First-principles data

DFT-PBEsol gives Na3Cu5O4 [Cm] (-2.4% equibiaxial strain in (001)) a maximum first-shell O–neighbour separation r_max of 1.853 Å.